First-principles data

Calculations on an S atom (in SH; bonded to H, and to Al of the surface; accepting an H bond from O) of reacted H2S (split into SH (on Al) and H (on O)) on hydroxylated (1-102)-oriented α-Al2O3 slab with 4.1 singly coordinated and 4.1 bridging OH groups per nm² (coverage 0.82 per nm²) with PBEsol ΔSCF on r²SCAN+rVV10 geometries (remark: its lab check passed, but had no case like this; other products may be lower) yield a core-level S 2p3/2 binding energy (from the vacuum level of the adsorbate-free surface, calibrated to one measured line) of 166.71 eV.

With r²SCAN ΔSCF on r²SCAN+rVV10 geometries, we obtain for an S atom (bonded to Si and Ge of the surface) of adsorbed atomic S on Si0.5Ge0.5(100)-(2×1):H with one H per dimer atom (coverage 0.82 per nm²) (remark: its lab check passed, but had no case like this; one random arrangement of the alloy; a bond of the surface opens) a core-level S 2p3/2 binding energy (from the vacuum level of the adsorbate-free surface, calibrated to one measured line) of 166.31 eV.

With HSE06 ΔSCF on r²SCAN+rVV10 geometries, we obtain for an S atom (bonded to H and C, and to Ti of the surface) of intact adsorbed MeSH on clean (101)-oriented anatase-type TiO2 surface (coverage 0.86 per nm²) (remark: its lab check passed, but had no case like this) a core-level S 2p3/2 binding energy (from the vacuum level of the adsorbate-free surface, calibrated to one measured line) of 169.34 eV.

Calculations on an S atom (bonded to H and C, and to 2 Co of the surface) of intact adsorbed PhSH on adsorbate-free Co(0001) (coverage 1.19 per nm²) with PBEsol ΔSCF on r²SCAN+rVV10 geometries (remark: its lab check passed, but had no case like this; at best metastable, as a reacted form is lower) yield a core-level S 2p3/2 binding energy (from the Fermi level, calibrated to one measured line) of 163.94 eV.

Calculations on an S atom (in COS; bonded to C) of reacted COS (turned into C2H3OS (with CH3 from the slab, on Si)) on (101) face of alpha-cristobalite SiO2 with 2.4 O-bound trimethylsilyl groups and 2.4 OH groups per square nanometre (coverage 0.61 per nm²) with PBEsol ΔSCF on r²SCAN+rVV10 geometries (remark: its lab check passed, but had no case like this; one of several forms of this termination; other products may be lower) yield a core-level S 2p3/2 binding energy (from the vacuum level of the adsorbate-free surface, calibrated to one measured line) of 167.20 eV.

With r²SCAN ΔSCF on r²SCAN+rVV10 geometries, we obtain for an S atom (bonded to 4 W of the surface) of reacted COS (split into CO (on W) and S (on W)) on adsorbate-free W(110) (coverage 0.88 per nm²) (remark: its lab check passed, but had no case like this; other products may be lower) a core-level S 2p3/2 binding energy (from the Fermi level, calibrated to one measured line) of 161.86 eV.

With HSE06 ΔSCF on r²SCAN+rVV10 geometries, we obtain for an S atom (bonded to H and C, and to Ga of the surface) of intact adsorbed EtSH on bare GaN(10-10) (coverage 1.01 per nm²) (remark: its lab check passed, but had no case like this; at best metastable, as a reacted form is lower) a core-level S 2p3/2 binding energy (from the vacuum level of the adsorbate-free surface, calibrated to one measured line) of 169.46 eV.

Calculations on an S atom (in COS; bonded to C) of reacted COS (inserted into a surface Si-Si bond) on Si(100)(2×1) with 0.5 ML OH and 0.5 ML H paired on each dimer, with OH confined to one side of the row (coverage 0.85 per nm²) with HSE06 ΔSCF on r²SCAN+rVV10 geometries (remark: its lab check passed, but had no case like this; the surface is metastable, as it has a lower form; other products may be lower; less sure, as electrons probably drifted into a level that the hole pulls down) yield a core-level S 2p3/2 binding energy (from the vacuum level of the adsorbate-free surface, calibrated to one measured line) of 166.24 eV.